First-principles data

## monoclinic Nb<sub>2</sub>W<sub>2</sub>S<sub>6</sub>TeSe in Pm, no. 6
SCAN results
remark: doubtful: it includes the strain energy of another functional's geometry
ΔH<sub>mix</sub> relative to NbWS<sub>3</sub>Te (Pmm2) and NbWS<sub>3</sub>Se (Pmm2): -0.737 meV per atom